DFT results

When Mg3Cd2HgTe6 [Cm] is calculated with r2SCAN, the mean atomic volume is 34.6 Å^3/atom.

When Ag2ZnSnS3Te [Cm] (Cm order with 50% unlike pairs) is calculated with PBEsol, the mean atomic volume is 24.2 Å^3/atom.